Calculated properties

compound & symmetry & case & method & mean nearest-neighbour distance [angstrom] & vertical distance between the film's topmost and bottommost nuclei [angstrom] & minimum interatomic distance [angstrom] \\
\hline
Ca3AuIn3Ge2 & P-62m & (10-10) surface, 12.7 Å film & DFT-r2SCAN & 2.872 & 11.51 & 2.727 \\